According to PBEsol, TiWCo$_{4}$Ru$_{2}$Al$_{4}$ (Pmm2) has a net magnetic moment of 0.12 μB/atom. According to PBEsol, a (100) film of FeIrB (about 8 Å thick (on the ordered crystal's own axes), with Mn for the outermost Fe) has a net magnetic moment of 0.91 μB/atom. At the PBEsol level, a (110) film of TiAg2Al (about 8 Å thick) shows a net magnetic moment of 0.31 μB/atom. According to PBEsol, the (0001) surface of RhCo3 (P63/mmc) (4.1 Å film) has a net magnetic moment of 1.60 μB/atom. According to WC, a (001)-oriented film of gadolinium phosphide GdP (approx. thickness 8 Å, Zr instead of the outermost Gd) has a net magnetic moment of 1.15 μB/atom. According to PBEsol, a CuMoO$_{4}$-III(010) slab (4.8 Å thick layer) (remark: not the ground state; doubtful: two programs disagree under PBEsol) has a net magnetic moment of 0.00 μB/atom. According to r2SCAN, the (10-10) surface of Zr2VFe3 (P63/mmc) (13.0 Å film) (remark: doubtful) has a net magnetic moment of 0.68 μB/atom. At the HSE06 level, RuCo$_{2}$NiAl$_{4}$ intermetallic (P4/mmm) shows a net magnetic moment of 0.20 μB/atom.